Simulation summary

r2SCAN gives a neutral B vacancy in MgRh3B (Pm-3m) (35-atom cell, from the pure elements) a formation energy of 1.12 eV.
PBEsol predicts that a neutral native Yb interstitial (Ybᵢ) in Pt1 Sb1 Yb1 (F4̄3m) (relative to the pure elements, supercell of 24 atoms) has a formation energy of -0.77 eV.
HSE06 predicts that a neutral Au vacancy in Cs2Au2SnS4 (Fddd) (36-atom cell, from the pure elements) (remark: doubtful: it includes the strain energy of another functional's geometry) has a formation energy of 1.94 eV.
BLYP gives a neutral Cu vacancy (V_Cu) in Cu1 Ni4 Zr1 (F4̄3m) (relative to the pure elements, supercell of 24 atoms) (remark: doubtful: it includes the strain energy of another functional's geometry) a formation energy of 0.90 eV.
HSE06 gives a neutral W vacancy in CaWO4 (P2/c) (24-atom cell, from the pure elements) a formation energy of 13.06 eV.
HSE06 predicts that neutral Se on the Te site (Se_Te) in Hg2 Se3 Te1 Zn2 (P4̄m2) (relative to the pure elements, supercell of 32 atoms) (remark: doubtful: it includes the strain energy of another functional's geometry) has a formation energy of -0.25 eV.
AM05 predicts that a neutral Ir vacancy (V_Ir) (5-fold site) in Ir3 Pt1 Si4 Zr2 (P4̄m2) (relative to the pure elements, supercell of 40 atoms) (remark: doubtful: it includes the strain energy of another functional's geometry) has a formation energy of 2.57 eV.
HSE06 predicts that a neutral C vacancy (V_C) (site 5 of 7) in C7 Hf3 Nb3 Ta1 (Cm) (relative to the pure elements, supercell of 42 atoms) (remark: doubtful: it includes the strain energy of another functional's geometry) has a formation energy of 0.48 eV.
MACE-MPA-0 (machine-learned potential) predicts that a neutral native Sn interstitial (Snᵢ) in Ba4 O12 Sn3 Sr1 (Im3̄m) (relative to the pure elements, supercell of 40 atoms) has a formation energy of -1.02 eV.
mBEEF gives a neutral Cl vacancy in Cs2SrCdCl6 (Fm-3m) (30-atom cell, from the pure elements) (remark: doubtful: it includes the strain energy of another functional's geometry) a formation energy of 3.88 eV.
SOGGA gives a neutral S vacancy (site 1 of 6) in CdHg3Zn2S6 (P3m1) (36-atom cell, from the pure elements) (remark: doubtful: it includes the strain energy of another functional's geometry) a formation energy of 1.91 eV.
AM05 predicts that a neutral native P interstitial (Pᵢ) in Al1 In7 P8 (Fmm2) (relative to the pure elements, supercell of 32 atoms) (remark: doubtful: it includes the strain energy of another functional's geometry) has a formation energy of 3.13 eV.
r2SCAN gives a neutral Ti vacancy (V_Ti) in Mn1 Rh1 Sn1 Ti1 (F4̄3m) (relative to the pure elements, supercell of 32 atoms) (remark: doubtful: it includes the strain energy of another functional's geometry) a formation energy of 2.16 eV.
SevenNet-l3i5 (machine-learned potential) predicts that a neutral Sn vacancy (2-fold site) in PdSn6Bi2 (P31m) (27-atom cell, from the pure elements) has a formation energy of 0.45 eV.
PBEsol predicts that a neutral O vacancy (V_O) (1-fold site) in natisite-type Na₂TiGeO₅ (relative to the pure elements, supercell of 36 atoms) has a formation energy of 5.97 eV.
HSE06 gives a neutral native Ga interstitial (Gaᵢ) in Ca2 Ga6 Zn1 (C2/m) (relative to the pure elements, supercell of 36 atoms) (remark: doubtful: it includes the strain energy of another functional's geometry) a formation energy of 1.47 eV.
HSE06 predicts that a neutral Mg vacancy (next to 12 Mg) in CaMg14Hf (P-6m2) (32-atom cell, from the pure elements) (remark: doubtful: it includes the strain energy of another functional's geometry) has a formation energy of 0.81 eV.
N12 gives a neutral native Ni interstitial (Niᵢ) in Ga3 Ni1 Pt4 Sr2 (P4̄m2) (relative to the pure elements, supercell of 30 atoms) (remark: doubtful: it includes the strain energy of another functional's geometry) a formation energy of 1.12 eV.
r2SCAN predicts that neutral Ni on the Pt site (Ni_Pt) in Ni1 Pt1 V6 (Pm3̄) (relative to the pure elements, supercell of 32 atoms) has a formation energy of 1.33 eV.
BLYP gives a neutral In vacancy (V_In) in Ag9 In2 Zn1 (P4/mmm) (relative to the pure elements, supercell of 24 atoms) (remark: doubtful: it includes the strain energy of another functional's geometry) a formation energy of -0.23 eV.
HSE06 predicts that a neutral F vacancy (V_F) (site 2 of 3) in F5 Li2 Mo1 O1 (Cm) (relative to the pure elements, supercell of 27 atoms) (remark: doubtful: it includes the strain energy of another functional's geometry) has a formation energy of 4.76 eV.
optB88-vdW predicts that neutral Zr on the Pd site (Zr_Pd) in Cu2 In2 Pd1 Pt1 Zr2 (P4̄m2) (relative to the pure elements, supercell of 32 atoms) (remark: doubtful: it includes the strain energy of another functional's geometry) has a formation energy of 2.98 eV.
r²SCAN+SOC predicts that a neutral Au vacancy in Pd5AuIn3 (P63/mcm) (36-atom cell, from the pure elements) (remark: doubtful: it includes the strain energy of another functional's geometry) has a formation energy of 0.84 eV.
PET-OMat-S (machine-learned potential) gives a neutral Cu vacancy in Ag5Cu (P4/mmm) (24-atom cell, Cu-rich) a formation energy of 0.36 eV.
SevenNet-0 (machine-learned potential) gives a neutral Se vacancy (V_Se) (site 3 of 3) in Mg1 Pb4 Se5 (C2/m) (relative to the pure elements, supercell of 30 atoms) a formation energy of 1.60 eV.
SevenNet-0 (machine-learned potential) predicts that a neutral O interstitial defect (Oᵢ) in Mg1 N1 Y3 (Pm3̄m) (relative to the pure elements, supercell of 40 atoms) has a formation energy of -5.50 eV.
optB88-vdW gives a neutral Hf vacancy (V_Hf) (14-fold site) in Cu2 Ga1 Hf2 In1 Pd2 (P4̄m2) (relative to the pure elements, supercell of 32 atoms) (remark: doubtful: it includes the strain energy of another functional's geometry) a formation energy of 1.44 eV.
r2SCAN gives a neutral Ni vacancy in NbCoNiAl (F-43m) (32-atom cell, from the pure elements) (remark: doubtful) a formation energy of 0.94 eV.
PET-OMat-S (machine-learned potential) predicts that neutral Ag on the Pd site (Ag_Pd) (site 2 of 4) in Ag2 Pd9 Pt1 (P4/mmm) (relative to the pure elements, supercell of 24 atoms) has a formation energy of -0.06 eV.
rVV10 gives a neutral S vacancy (next to 2 Mo and 1 Ti) in Ti2WMoS8 (Pmm2) (24-atom cell, from the pure elements) a formation energy of 2.23 eV.
r2SCAN predicts that a neutral Li interstitial defect (Liᵢ) in Br6 Cd1 Cs1 Y1 (P312) (relative to the pure elements, supercell of 27 atoms) (remark: doubtful: the cell's symmetry or starting geometry may have kept it from a lower structure) has a formation energy of -0.23 eV.
PBEsol gives a neutral N interstitial defect (Nᵢ) in Nb2 Ru1 (I4/mmm) (27-atom simulation cell, Ru-rich chemical potentials) a formation energy of -1.50 eV.